Computed values

Crystal	Symmetry	Theory	V/N [Å3/atom]
Zn₃S₂Se	Imm2, No. 44	vdW-DF3-opt1	20.2
Sc₂S	P6₃/mmc, No. 194	r2SCAN meta-GGA	21.0